First-principles data

With r2SCAN+rVV10, we obtain for K4NaAs2 (R-3m) a formation enthalpy of -0.37 eV/atom.